m-HfO2, Br dopant on an O site (Br_O), charge +2, spin 1/2, on the O site with 3 Hf at a mean 2.08 Å, about C1 symmetry, nucleus: Br with 2 O at 2.34 to 2.55 Å and 4 Hf at 2.52 to 3.00 Å, part of the defect, 2.34 Å from the atom with the most spin by PBEsol on HSE06 geometries (remark: this charge is never the stable one; the isotropic part lacks core polarization) => A_iso(⁷⁹Br) 102 MHz, anisotropic ⁷⁹Br hyperfine constant b (A∥ = a + 2b) 301 MHz